DFT results

Formula	Case	Theory	Remark	Integrated molar absorption coefficient summed over their IR stretching bands (after the step, field normal to the surface) [km/mol]
Si(100)-(2×1), with one NH2 and one H on each dimer, and every NH2 on the same side of the row	those unreacted N-H bonds that were held in place (4 per cell) around the step N-H* + Hf(NEtMe)4 → N-Hf(NEtMe)3* + HNEtMe, 1.2 nm² cell	finite-field PBEsol	not checked against measurements; the product may have lower forms; each bond is taken as a local mode	18
β-Si3N4(0001) with 6.0 NH2/nm² and 6.0 NH/nm²	those unreacted N-H bonds that were held in place (22 per cell) around the step N-H* + SiMe2(NMe2)2 → N-SiMe2(NMe2)* + HNMe2, simulation cell of 1.5 nm²	finite-field PBEsol	not checked against measurements; the product may have lower forms; each bond is taken as a local mode	193